First-principles data

PbSi2Ge3 (Pmn21) by r²SCAN => volume 24.3 Å3/atom
8H-ZnS by GGA-PBEsol => lattice parameter a 3.789 angstrom, c 24.79 angstrom [expt.: a = 3.82, c = 24.96 Å (8H)]
AlInGa2As4 (Pm, no. 6) by GGA-PBE => density ρ 4.815 g/cm3, mean nearest-neighbor separation 2.502 angstrom, mean bond length at the In site for 4-fold coordination 2.634 angstrom, mean bond length at the Al site for 4-fold coordination 2.482 angstrom
wurtzite AlAs, (11-20)-oriented surface, 6.0 Å film by GGA-PBE => IP 5.34 eV [expt.: AlAs (F-43m): ionisation energy = 6 eV]
TaNbO5 (P21/m, no. 11), (010)-oriented surface, 9.6 Å film by GGA-PBE => IP 6.14 eV
Cu3Ga (P63/mmc, no. 194), (0001)-oriented surface, 4.3 Å film by r²SCAN (remark: doubtful: it includes the strain energy of another functional's geometry) => specific surface energy 1.26 J m-2
monoclinic AlNbO4, (100)-oriented surface, 11.7 Å film by GGA-PBE => specific surface energy 1.35 J m-2
SnPtSe4, 2D sheet by HSE => theoretical E_g 1.56 eV
MoSSe (P-3m1, no. 164), 2D sheet, 2 layers by HSE06@PBE => theoretical direct gap E_g,dir 2.279 eV
SnSiO4 (Cmmm) by PBE+D3(BJ) => theoretical widest band gap in the vicinity of the Fermi level 2.170 eV, theoretical highest occupied to lowest unoccupied eigenvalue gap 2.170 eV
CoNi2Si6 (Immm) by r²SCAN (remark: doubtful: it includes the strain energy of another functional's geometry) => ΔH_f -0.42 eV/atom
HfPtS2Te2 (Pm) by rev-vdW-DF2 => ΔH_f -0.77 eV/atom
D022 NbPd3, neutral vacancy on the Nb sublattice (V_{Nb}), 36-atom cell by GGA-PBEsol => average outward relaxation of the first-neighbor shell around the defect 0.003 angstrom, largest displacement of a host atom 0.045 angstrom
AlN, O incorporated on the N sublattice (O_{N}), 25% O by AM05 (remark: doubtful: the moment doesn't fit the electron count, so bands are partly filled on this k-mesh) => total spin magnetic moment of the cell 0.506 Bohr magnetons, maximum site-projected spin moment 0.067 Bohr magnetons
Sb2STe2 (R3m, no. 160) by MACE-MPA-0+D3(BJ) (machine-learned potential) => C44 28.50 GPa
PdNiGe2 (Pmm2, no. 25), (110)-oriented surface, 9.7 Å film by GGA-PBE (remark: doubtful) => DOS within ~0.2 eV of E_F 0.317 states/eV per atom
GaP by GGA-PBE => lattice parameter a 5.503 angstrom [expt.: a = 5.447 Å (zincblende, 300 K)]
SnSSe (I41md), neutral H interstitial, 24-atom cell, from the pure elements by GGA-PBEsol => defect formation enthalpy ΔH_f 0.21 eV
Cd3Hg2S4Se (R3m, no. 160) by Stillinger-Weber (force field) (remark: without LO-TO splitting) => highest optical phonon frequency at Γ 372 cm^-1
rock-salt AgBr (Fm-3m, no. 225), Zn incorporated on the Ag sublattice (Zn_{Ag}), 1 in 16 by PET-OMat-S (machine-learned potential) => substitutional energy -0.06 eV
Se (P3121, no. 152), neutral vacancy (V_{Se}), 27-atom cell, from the pure elements by SevenNet-0+D3(BJ) (machine-learned potential) => defect formation enthalpy ΔH_f 0.60 eV
CoNi3Si8 (Cmmm, no. 65), As incorporated on the Si sublattice (As_{Si}) (next to 2 Co, 2 Ni and 6 Si), 12.5% As by GGA-PBEsol => DOS within ~0.4 eV of E_F 0.289 states/eV per atom
2H-CuGaO2 (P63/mmc), (11-20) surface, 7.4 Å film by GGA-PBEsol => theoretical E_g 0.71 eV [expt.: bulk CuGaO2 (phase not stated): optical gap = 3.6 eV (direct absorption edge, at F and L points)]
FeCoMn2 (F-43m, no. 216), (110)-oriented surface, 4.0 Å film by GGA-PBEsol => magnetization M 2.94 μ_B/atom